{"formula": "ordered Sc0.75Al0.25N", "sg": "#166", "case": "neutral Al monovacancy, 32-atom host supercell", "xc": "PBE", "remark": "doubtful: the moment doesn't fit the electron count, so bands are partly filled on this k-mesh", "cell spin magnetic moment [Bohr magnetons]": 1.482, "maximum local spin moment [Bohr magnetons]": 0.255}